First-principles data

isolated slab with 6 metal-atom layers built from bulk ferroelectric Pca21 ZrO₂ in the (001) orientation, c-polar, 1×2 cell, 2 OH⁻ on the +P face and 2 H⁺ on the −P face, 1 Y-for-Zr and 1 H interstitial per 53 Å² cell, dopants in the surface cation layer at the +P end
functional: one-shot HSE06 on r²SCAN+rVV10 orbitals and geometries
remark: the same calculation in r2SCAN+rVV10 missed its lab check; includes a lasting rearrangement of the host
E_seg (vs. film center, negative = favorable): -0.888 eV per Y